Simulation summary

In3BP4 (R-3m), at 6 GPa
functional: r2SCAN meta-GGA
unit-cell parameter a: 3.605 Å
lattice parameter c: 36.30 Å
ρ_calc: 5.844 g cm⁻³
mean distance to the closest neighbouring atom: 2.512 Å
average of the 6 shortest interatomic distances from the B site: 2.309 Å

Sn2CdZn3O6 (P4mm, tetragonal)
functional: HSE06 hybrid DFT
computed bandgap: 0.91 eV

Rh2CrCa (P4/mmm, tetragonal), at a pressure of 9 GPa
functional: DFT (PBEsol)
cell volume per atom: 14.9 A^3/atom

In3Ni2Co (P4/mmm, tetragonal)
functional: DFT-LDA
net magnetization: 0.09 Bohr magnetons per atom

C5H5FAtN (P21/m, monoclinic)
functional: r2SCAN-L
computed bandgap: 1.82 eV

phenacite-type Zn2GeO4, -3% strain applied along the [0001] axis
functional: r2SCAN+D3(BJ)
strain energy E_s: 6.341 meV/atom
σ (uniaxial, tension positive): -5.112 GPa

Al2Ir3Nb (P4/mmm, tetragonal)
functional: HSE06 hybrid DFT
remark: doubtful: it includes the strain energy of another functional's geometry
formation enthalpy: -1.08 eV per atom

Nb2CoLaO7Br (P4/mmm, tetragonal)
functional: DFT (PBEsol)
net magnetization: 0.24 Bohr magnetons per atom

InZnTi (P63/mmc, hexagonal)
functional: HSE12s
B_0: 104 GPa

C4H12F4O2Te2Pb2 (P-1, triclinic), at a pressure of 4.5 GPa
functional: rVV10
CBM effective mass: 0.78 m0

HfNa2F6 (Immm, orthorhombic)
functional: SevenNet-l3i5 (machine-learned potential)
cell volume per atom: 12.8 A^3/atom

Hf3WS4Se4 (Cm, monoclinic), Cm ordering, 33% unlike pairs
functional: WC
remark: doubtful: it includes the strain energy of another functional's geometry
formation enthalpy: -1.28 eV per atom

C18H10Cl2O2S2 (P-1), at 1 GPa
functional: HSE06+D3
largest O–ligand distance in the first coordination shell: 1.224 Å
(V − V_0)/V_0: -7.219 %

CdPb4Se2Te3 (R3m, rhombohedral)
functional: SG4
CBM effective mass: 0.55 m0

Ti3ZrB2 (P1, triclinic), P1 ordering, 46% unlike pairs
functional: DFT (PBEsol)
formation enthalpy: -0.50 eV per atom

CoPdSn6 (R-3)
functional: optPBE-vdW
formation enthalpy: -0.04 eV per atom

Pt2YGe2 (P4/nmm, tetragonal), at a pressure of 9 GPa
functional: r2SCAN meta-GGA
density of states within about 0.2 eV of the Fermi energy: 0.502 states/eV per atom

Cs2CaMn2Te4 (C2/m), +1.6% biaxial strain in the (010) plane
functional: HSE06 hybrid DFT
computed bandgap: 2.80 eV

Ti2V2C3 (R3m), +2% biaxial strain in the (0001) plane
functional: MN15-L
computed bandgap: 0.00 eV

MnCdSSe (Pmm2, orthorhombic)
functional: SevenNet-l3i5 (machine-learned potential)
B_0: 48 GPa

GeCl3F3Si (C2/m, monoclinic), at a pressure of 1 GPa
functional: rVV10
cell volume per atom: 21.2 A^3/atom

ZrNiO3 (R-3, rhombohedral)
functional: HSE06 hybrid DFT
largest atomic spin magnetic moment: 1.756 Bohr magnetons

NbSi (F-43m)
functional: MACE-MPA-0 (machine-learned potential)
cell volume per atom: 24.3 A^3/atom

PtNO2F6 (Cmmm, orthorhombic), at a pressure of 2 GPa
functional: rev-vdW-DF2
net magnetization: 0.10 Bohr magnetons per atom

PtCoLaSi2 (P4/nmm, tetragonal)
functional: r2SCAN meta-GGA
cell volume per atom: 17.3 A^3/atom

AlCuCoTi (F-43m, cubic)
functional: revTPSS
formation enthalpy: -0.41 eV per atom

Ba2BiTaO6 (R-3), at 4 GPa
functional: G0W0+BSE
median of the optical transition energies: 6.377 eV

TiZr3Sb4 (P-6m2, hexagonal), P-6m2 ordering, 50% unlike pairs
functional: HSE06 hybrid DFT
remark: doubtful: it includes the strain energy of another functional's geometry
energy relative to the P3m1 ordering: 0.002 meV/atom

Ga3La5 (P63/mcm, hexagonal)
functional: PET-OMAD-S (machine-learned potential)
formation enthalpy: -0.44 eV per atom

InBi3S6 (R-3m, rhombohedral), R-3m ordering, 17% unlike pairs
functional: PBEsol+D3(BJ)
remark: doubtful: it includes the strain energy of another functional's geometry
formation enthalpy: -0.59 eV per atom

Ag6AuZnSc4 (I4mm, tetragonal)
functional: DFT (PBEsol)
density of states within about 0.4 eV of the Fermi energy: 0.345 states/eV per atom

TlAsP2Se6 (P21, monoclinic), using the TlAsP2S6 cell parameters
functional: DFT (PBEsol)
hole effective mass (harmonic mean over directions): 0.482 m0